First-principles data

compound & symmetry & system & functional & remark & result \\
\hline
4H-SiC & P63mc & Ru on Si's site, 4H polytype, hexagonal (h) Si site, neutral, 1e20 defects/cm³, 300 K, relaxation-time approximation & HSE06 (partly with r2SCAN force constants) + T-matrix and Boltzmann transport & the same calculation in r2SCAN missed its lab check; from a small supercell, whose images affect the defect strongly & frequency below which phonons carry 50% of the heat 2.6 THz; MFP below which phonons contribute 50% of the lattice thermal conductivity 1300 nm \\
beta-Si3N4 & - & vanadium-for-Si substitution, RTA at 300 K, q = -1, S = 2/2, n_def = 1×10²⁰ cm⁻³, without phonon–carrier scattering & HSE06 (partly with r2SCAN force constants) + T-matrix and Boltzmann transport & the same calculation in r2SCAN missed its lab check on dopants that give free carriers; the defect's scattering is probably a little low; leaves out scattering by the defect's spin or reorientation; this method makes the pure crystal's conductivity far too high & frequency below which phonons carry 50% of the heat 2.7 THz; MFP below which phonons contribute 50% of the lattice thermal conductivity 370 nm \\
wurtzite BeO & - & point defect Ge_Be, charge state +2, free-carrier scattering neglected, defect concentration 1 × 10²⁰ cm⁻³, T = 300 K, RTA & PBEsol (partly with r2SCAN force constants) + T-matrix and Boltzmann transport & the same calculation in r2SCAN missed its lab check on dopants that give free carriers; the defect's scattering is probably a little low & frequency below which phonons carry 50% of the heat 9.7 THz; MFP below which phonons contribute 50% of the lattice thermal conductivity 41 nm \\
beta-Ga2O3 & C2/m, no. 12 & point defect Si_Ga, Ga(tet) site, q = +1, N_defect = 1e20 cm^-3, T = 300 K, BTE-RTA, no scattering by free carriers & r2SCAN + T-matrix and Boltzmann transport & this method missed its lab check on dopants that give free carriers; the defect's scattering is probably a little low & frequency below which phonons carry 50% of the heat 2.1 THz; MFP below which phonons contribute 50% of the lattice thermal conductivity 88 nm \\
B1 MgO & - & point defect Sb_Mg, charge state +1, free-carrier scattering neglected, defect concentration 1 × 10²⁰ cm⁻³, T = 300 K, RTA & PBEsol (partly with r2SCAN force constants) + T-matrix and Boltzmann transport & the same calculation in r2SCAN missed its lab check on dopants that give free carriers; the defect's scattering is probably a little low & frequency below which phonons carry 50% of the heat 6.2 THz; MFP below which phonons contribute 50% of the lattice thermal conductivity 21 nm \\
zinc-blende GeSi & F-43m, no. 216 & point defect Mg_Ge, ordered model, charge state 0, 2 unpaired spins, defect density 1e20 cm^-3, relaxation time approximation at 300 K & r2SCAN + T-matrix and Boltzmann transport & this method missed its lab check; leaves out scattering by the defect's spin or reorientation; the change in the bonds probably reaches beyond the atoms calculated; rough, as its electronic state depends on the k-points; the real, disordered material conducts heat much less well; sensitive to a small gap between the defect's levels & frequency below which phonons carry 50% of the heat 1.5 THz; MFP below which phonons contribute 50% of the lattice thermal conductivity 500 nm \\
wurtzite ZnO & P6_3mc, no. 186 & point defect P_O, charge state -1, free-carrier scattering neglected, defect concentration 1 × 10²⁰ cm⁻³, T = 300 K, RTA & HSE06 (partly with r2SCAN force constants) + T-matrix and Boltzmann transport & the same calculation in r2SCAN missed its lab check on dopants that give free carriers; the defect's scattering is probably a little low; the change in the bonds probably reaches beyond the atoms calculated & frequency below which phonons carry 50% of the heat 1.7 THz; MFP below which phonons contribute 50% of the lattice thermal conductivity 160 nm \\
wurtzite AlN & - & point defect Ta_i, charge state +5, free-carrier scattering neglected, defect concentration 1 × 10²⁰ cm⁻³, T = 300 K, RTA & HSE06 (partly with r2SCAN force constants) + T-matrix and Boltzmann transport & the same calculation in r2SCAN missed its lab check on dopants that give free carriers; the defect's scattering is probably a little low & frequency below which phonons carry 50% of the heat 4.1 THz; MFP below which phonons contribute 50% of the lattice thermal conductivity 93 nm \\
hexagonal InN & - & RTA, 300 K & HSE06 (partly with r2SCAN force constants) + Boltzmann transport (3- and 4-phonon and isotope scattering) & - & frequency below which phonons carry 10% of the heat 0.76 THz; frequency below which phonons carry 50% of the heat 2.7 THz; frequency below which phonons carry 90% of the heat 4.9 THz \\
alpha-Al2O3 & R-3c, no. 167 & point defect N_O, q = +5, N relaxed off-site to a vacancy–interstitial-like geometry, no electron–phonon scattering, defect density 1e20 cm⁻³, T = 300 K, relaxation time approximation & r2SCAN + T-matrix and Boltzmann transport & this method missed its lab check on dopants that give free carriers; the defect's scattering is probably a little low & frequency below which phonons carry 50% of the heat 3.5 THz; MFP below which phonons contribute 50% of the lattice thermal conductivity 77 nm \\
rutile SnO2 & P42/mnm & N on O's site, charge -1, no free-carrier scattering, 1e20 defects/cm³, 300 K, relaxation-time approximation & r2SCAN + T-matrix and Boltzmann transport & this method missed its lab check on dopants that give free carriers; the defect's scattering is probably a little low & frequency below which phonons carry 50% of the heat 3.0 THz; MFP below which phonons contribute 50% of the lattice thermal conductivity 81 nm \\
zinc-blende AlAs & F-43m & vacancy on Al's site, charge -3, no free-carrier scattering, 1e20 defects/cm³, 300 K, relaxation-time approximation & HSE06 (partly with r2SCAN force constants) + T-matrix and Boltzmann transport & the same calculation in r2SCAN missed its lab check on dopants that give free carriers; the defect's scattering is probably a little low; the change in the bonds probably reaches beyond the atoms calculated; a lower structure may have been missed; this charge state may not be the stable one & frequency below which phonons carry 50% of the heat 1.5 THz; MFP below which phonons contribute 50% of the lattice thermal conductivity 340 nm \\
wurtzite GaN & P6_3mc, no. 186 & point defect H_N, within the RTA at T = 300 K, neutral vacancy-interstitial-type complex with hydrogen off-center, concentration 1x10^20 cm^-3 & HSE06 (partly with r2SCAN force constants) + T-matrix and Boltzmann transport & the same calculation in r2SCAN missed its lab check; from a small supercell, whose images affect the defect strongly & frequency below which phonons carry 50% of the heat 2.1 THz; MFP below which phonons contribute 50% of the lattice thermal conductivity 250 nm \\
cubic diamond (C) & - & point defect Cl_C, RTA at 300 K, q = -1, S = 2/2, n_def = 1×10²⁰ cm⁻³, without phonon–carrier scattering & r2SCAN + T-matrix and Boltzmann transport & this method missed its lab check on dopants that give free carriers; leaves out scattering by the defect's spin or reorientation & frequency below which phonons carry 50% of the heat 4.8 THz; MFP below which phonons contribute 50% of the lattice thermal conductivity 2000 nm \\
bixbyite In2O3 & - & point defect Nb_In, In(C2) site, q = +2, without phonon-carrier scattering, n_def = 1e20 cm⁻³, T = 300 K, RTA & r2SCAN + T-matrix and Boltzmann transport & this method missed its lab check on dopants that give free carriers; the defect's scattering is probably a little low & frequency below which phonons carry 50% of the heat 1.5 THz; MFP below which phonons contribute 50% of the lattice thermal conductivity 130 nm \\
diamond cubic Si & - & point defect Br_Si, charge state +1, free-carrier scattering neglected, defect concentration 1 × 10²⁰ cm⁻³, T = 300 K, RTA & PBEsol (partly with r2SCAN force constants) + T-matrix and Boltzmann transport & the same calculation in r2SCAN missed its lab check on dopants that give free carriers; rough, as its electronic state depends on the k-points & frequency below which phonons carry 50% of the heat 1.3 THz; MFP below which phonons contribute 50% of the lattice thermal conductivity 1300 nm \\